DFT results

When the etch step *Al + *OH + HF(g) → *Al-F + H2O(g) (HF turning OH into H2O; once the site has reacted with 1 HF) on pristine α-Al2O3(1-102) (1.22 nm² cell) is calculated with r²SCAN+rVV10, the Al-F distance at the transition state (a bond that the reaction forms) is 1.84 Å, the O-H distance at the transition state (a bond that the reaction forms) is 1.32 Å, the scissile F–H bond length in the transition structure is 1.08 Å, the O-Al distance at the transition state (a bond that the reaction breaks, shortest of 3) is 1.85 Å, the O-Al distance at the transition state (a bond that the reaction breaks, longest of 3) is 2.68 Å and the lower bound on the wavenumber of the unstable (imaginary) mode at the TS is 305 cm^-1.